First-principles data

formula & method & remark & thermochemical threshold energy at 0 K [eV] \\
\hline
electron-attachment-induced cleavage of vapor-phase Mo(SiH$_3$)F$_5$ into neutral Mo(SiH$_3$)F$_4$ and the atomic fluorine anion & CCSD(T)//ωB97X-D3(BJ) & not checked against measurements; some of this molecule's thresholds have a large triples correction & 0.17 \\
the gas-phase dissociative electron attachment e⁻ + V(OH)(OEt)3 → V(OEt)3 + OH⁻ & r2SCAN-D4//ωB97X-D3(BJ) & not checked against measurements & 2.64 \\